DFT results

Compound & Space group & System & Functional & Result \\
\hline
Mg4Ge3Se5Te2 & R3m & - & SCAN0 & calculated lowest direct band-gap energy E_dir 2.145 eV \\
orthorhombic LiSb3O4Br2 & Amm2 & biaxial ε∥ = -1%, (100) plane & DFT-HSE06 & calculated lowest direct band-gap energy E_dir 3.539 eV; harmonic average of the effective mass of holes over crystal directions 0.790 m_e; strain energy per atom 1.393 meV per atom; avg. in-plane stress (+ = tension) -1.317 GPa \\